r2SCAN+rVV10 run on NaPb₂LaS₄ (I4/mmm), at T = 300 K finished: lattice thermal conductivity along the a axis = 2.4 W/(m·K), κ_lat (b axis) = 2.4 W/(m·K), κL,c = 2.0 W/(m·K)
r²SCAN run on GdGaO3 (Pnma), at 600 K finished: lattice thermal conductivity along the a axis = 3.2 W/(m·K), κ_lat (b axis) = 3.8 W/(m·K), κL,c = 3.7 W/(m·K)
r²SCAN run on In₃AlO₆ (R3̄), at T = 300 K finished: phonon thermal conductivity (κph) = 13 W/(m·K), κ_lat without phonon-isotope scattering = 13 W/(m·K), κL at 100 nm grain size = 6.0 W/(m·K), lattice thermal diffusivity = 4.8 mm²/s, CV = 2.67 MJ/(m³ K), heat-capacity-weighted anharmonic linewidth (% of frequency) = 1.7
r²SCAN run on CdPtF6 (R-3), at 300 K finished: lattice thermal conductivity along the a axis = 2.5 W/(m·K), κ_lat (b axis) = 2.5 W/(m·K), κL,c = 3.7 W/(m·K)
r²SCAN run on NaInSi₂O₆ pyroxene, at T = 600 K finished: phonon thermal conductivity (κph) = 2.5 W/(m·K), κ_lat without phonon-isotope scattering = 2.5 W/(m·K), κL at 100 nm grain size = 2.2 W/(m·K), lattice thermal diffusivity = 0.80 mm²/s, CV = 3.13 MJ/(m³ K), heat-capacity-weighted anharmonic linewidth (% of frequency) = 5.2
r²SCAN run on NaBa₂IO₆ (Fm3̄m), at T = 300 K finished: phonon thermal conductivity (κph) = 4.1 W/(m·K), κ_lat without phonon-isotope scattering = 4.1 W/(m·K), κL at 100 nm grain size = 3.1 W/(m·K), lattice thermal diffusivity = 1.8 mm²/s, CV = 2.27 MJ/(m³ K), heat-capacity-weighted anharmonic linewidth (% of frequency) = 2.4
r2SCAN+U run on Mg₂Mn₃O₈ (C2/m), at T = 600 K finished: phonon thermal conductivity (κph) = 8.3 W/(m·K), κ_lat without phonon-isotope scattering = 8.4 W/(m·K), κL at 100 nm grain size = 6.3 W/(m·K), lattice thermal diffusivity = 2.2 mm²/s, CV = 3.71 MJ/(m³ K), heat-capacity-weighted anharmonic linewidth (% of frequency) = 2.4
r²SCAN run on Ru₃Sn₇ (Im3̄m), at T = 300 K (remark: metallic, and in good metals electrons carry most of the heat; the lattice part leaves out scattering by electrons, so may be too high) finished: phonon thermal conductivity (κph) = 3.6 W/(m·K), κ_lat without phonon-isotope scattering = 3.6 W/(m·K), κL at 100 nm grain size = 2.3 W/(m·K), lattice thermal diffusivity = 1.9 mm²/s, CV = 1.92 MJ/(m³ K), heat-capacity-weighted anharmonic linewidth (% of frequency) = 1.6
r²SCAN run on Li₂CdGeS₄ (Pmn2₁), at T = 300 K finished: phonon thermal conductivity (κph) = 5.0 W/(m·K), κ_lat without phonon-isotope scattering = 5.1 W/(m·K), κL at 100 nm grain size = 2.5 W/(m·K), lattice thermal diffusivity = 2.9 mm²/s, CV = 1.70 MJ/(m³ K), heat-capacity-weighted anharmonic linewidth (% of frequency) = 1.4
r²SCAN run on Sr₆AlIr₂O₁₂ (C2/m), at T = 300 K finished: lattice thermal conductivity along the a axis = 3.1 W/(m·K), κ_lat (b axis) = 4.2 W/(m·K), κL,c = 3.2 W/(m·K)
r²SCAN run on double perovskite La₂MgSnO₆, at T = 600 K finished: phonon thermal conductivity (κph) = 2.5 W/(m·K), κ_lat without phonon-isotope scattering = 2.5 W/(m·K), κL at 100 nm grain size = 2.0 W/(m·K), lattice thermal diffusivity = 0.84 mm²/s, CV = 3.00 MJ/(m³ K), heat-capacity-weighted anharmonic linewidth (% of frequency) = 5.6
r²SCAN run on Mg₂RhIrO₆ (R3), at T = 300 K finished: lattice thermal conductivity along the a axis = 11 W/(m·K), κ_lat (b axis) = 11 W/(m·K), κL,c = 13 W/(m·K)
r2SCAN+U run on ZnNi₂O₄ (I4₁/a), at T = 300 K finished: lattice thermal conductivity along the a axis = 22 W/(m·K), κ_lat (b axis) = 22 W/(m·K), κL,c = 23 W/(m·K)
r2SCAN+U run on CrSnF4 (C2/c), at 300 K finished: lattice thermal conductivity along the a axis = 1.3 W/(m·K), κ_lat (b axis) = 2.0 W/(m·K), κL,c = 3.2 W/(m·K)
r²SCAN run on Ca₃Zn₂P₄ (C2/m), at T = 300 K finished: phonon thermal conductivity (κph) = 3.9 W/(m·K), κ_lat without phonon-isotope scattering = 3.9 W/(m·K), κL at 100 nm grain size = 2.8 W/(m·K), lattice thermal diffusivity = 2.0 mm²/s, CV = 1.88 MJ/(m³ K), heat-capacity-weighted anharmonic linewidth (% of frequency) = 1.9
r2SCAN+rVV10 run on Al2SeS2 (C2/m), at 600 K finished: phonon thermal conductivity (κph) = 2.0 W/(m·K), κ_lat without phonon-isotope scattering = 2.0 W/(m·K), κL at 100 nm grain size = 1.8 W/(m·K), lattice thermal diffusivity = 1.1 mm²/s, CV = 1.88 MJ/(m³ K), heat-capacity-weighted anharmonic linewidth (% of frequency) = 5.3
r2SCAN+rVV10 run on KBiS2 (R-3m), at 300 K finished: lattice thermal conductivity along the a axis = 2.4 W/(m·K), κ_lat (b axis) = 2.4 W/(m·K), κL,c = 1.5 W/(m·K)
r2SCAN+U run on BaCrAsO₆ (P312), at T = 300 K finished: phonon thermal conductivity (κph) = 4.9 W/(m·K), κ_lat without phonon-isotope scattering = 4.9 W/(m·K), κL at 100 nm grain size = 3.7 W/(m·K), lattice thermal diffusivity = 2.2 mm²/s, CV = 2.23 MJ/(m³ K), heat-capacity-weighted anharmonic linewidth (% of frequency) = 2.4
r2SCAN+U run on TiTa₃O₆ (R3̄), at T = 300 K finished: lattice thermal conductivity along the a axis = 10 W/(m·K), κ_lat (b axis) = 10 W/(m·K), κL,c = 13 W/(m·K)
r2SCAN+U run on FeScIrO₆ (P3̄1c), at T = 600 K finished: lattice thermal conductivity along the a axis = 2.9 W/(m·K), κ_lat (b axis) = 2.9 W/(m·K), κL,c = 2.6 W/(m·K)
r²SCAN run on TlBS3 (P21/c), at 300 K finished: lattice thermal conductivity along the a axis = 0.35 W/(m·K), κ_lat (b axis) = 0.20 W/(m·K), κL,c = 1.2 W/(m·K)
r²SCAN run on MgPdTeO₆ (P3̄1c), at T = 600 K finished: lattice thermal conductivity along the a axis = 9.8 W/(m·K), κ_lat (b axis) = 9.8 W/(m·K), κL,c = 3.0 W/(m·K)
r²SCAN run on BaSn₃O₄ (P6̄2c), at T = 600 K finished: lattice thermal conductivity along the a axis = 0.99 W/(m·K), κ_lat (b axis) = 0.99 W/(m·K), κL,c = 3.4 W/(m·K)
r2SCAN+U run on ZnFeP₂O₇ (P1̄), at T = 300 K finished: lattice thermal conductivity along the a axis = 2.0 W/(m·K), κ_lat (b axis) = 2.9 W/(m·K), κL,c = 2.4 W/(m·K)
r2SCAN+U run on MnCrAsO6 (P42nm), at 600 K finished: phonon thermal conductivity (κph) = 17 W/(m·K), κ_lat without phonon-isotope scattering = 17 W/(m·K), κL at 100 nm grain size = 12 W/(m·K), lattice thermal diffusivity = 4.3 mm²/s, CV = 3.95 MJ/(m³ K), heat-capacity-weighted anharmonic linewidth (% of frequency) = 1.6
r²SCAN run on Sr₄PtO₆ (R3̄c), at T = 600 K finished: lattice thermal conductivity along the a axis = 1.9 W/(m·K), κ_lat (b axis) = 1.9 W/(m·K), κL,c = 2.2 W/(m·K)
r²SCAN run on perovskite calcium iridate, at T = 600 K finished: lattice thermal conductivity along the a axis = 4.4 W/(m·K), κ_lat (b axis) = 4.1 W/(m·K), κL,c = 3.5 W/(m·K)
r²SCAN run on BaMg₃(P₂O₇)₂ (P2₁/c), at T = 600 K finished: phonon thermal conductivity (κph) = 1.8 W/(m·K), κ_lat without phonon-isotope scattering = 1.8 W/(m·K), κL at 100 nm grain size = 1.6 W/(m·K), lattice thermal diffusivity = 0.61 mm²/s, CV = 2.99 MJ/(m³ K), heat-capacity-weighted anharmonic linewidth (% of frequency) = 3.6
r2SCAN+rVV10 run on PtTe (R3̄m), at T = 600 K (remark: metallic, and in good metals electrons carry most of the heat; by r2SCAN, their part is 55 W/(m K) at 300 K; the lattice part leaves out scattering by electrons, so may be too high) finished: lattice thermal conductivity along the a axis = 5.5 W/(m·K), κ_lat (b axis) = 5.5 W/(m·K), κL,c = 1.6 W/(m·K)
r²SCAN run on Al2SiS (I-42d), at 300 K finished: lattice thermal conductivity along the a axis = 24 W/(m·K), κ_lat (b axis) = 24 W/(m·K), κL,c = 24 W/(m·K)
r²SCAN run on B19 TiAu (Pmma), at T = 600 K (remark: metallic, and in good metals electrons carry most of the heat; the lattice part leaves out scattering by electrons, so may be too high) finished: lattice thermal conductivity along the a axis = 2.7 W/(m·K), κ_lat (b axis) = 2.9 W/(m·K), κL,c = 1.9 W/(m·K)
r2SCAN+rVV10 run on InGeTe3 (P-31m), at 600 K finished: lattice thermal conductivity along the a axis = 1.1 W/(m·K), κ_lat (b axis) = 1.1 W/(m·K), κL,c = 0.40 W/(m·K)